a (100)-oriented BaPt4Si4 surface [I4/m] (12.7 Å thick layer) was studied in MACE-MPA-0 (machine-learned potential), where its surface energy σ equals 1.2 J/m^2.

a (110)-oriented CoCr2Te4 surface [C2/m] (11.2 Å thick layer) was studied in HSE06 (remark: doubtful: it includes the strain energy of another functional's geometry), where its surface energy σ equals 0.6 J/m^2.

a (010)-oriented CsAsH surface [C2/m] (14.1 Å thick layer) was studied in HSE06, where its surface energy σ equals 0.4 J/m^2.

a (100)-oriented CaAg2Sn surface [Pmmn] (12.2 Å thick layer) was studied in LDA (remark: doubtful: it includes the strain energy of another functional's geometry), where its surface energy σ equals 0.9 J/m^2.

a (100)-oriented UPAs surface [P4/nmm] (3.8 Å thick layer) was studied in MACE-MPA-0 (machine-learned potential), where its surface energy σ equals 1.1 J/m^2.

Within r2SCAN, a (111)-oriented Ti6Ga2O surface [Fm-3m] (13.9 Å thick layer) is found to have a surface energy σ of 2.4 J/m^2.

a (0001)-oriented Sr3CoC3N3 surface [P6_3/m] (8.0 Å thick layer) was studied in N12-SX (remark: doubtful: it includes the strain energy of another functional's geometry), where its surface energy σ equals 0.7 J/m^2.

Within HSEsol, a (110)-oriented TiTaCo2 surface [P4/mmm] (8.0 Å thick layer) (remark: doubtful: it includes the strain energy of another functional's geometry) is found to have a surface energy σ of 2.8 J/m^2.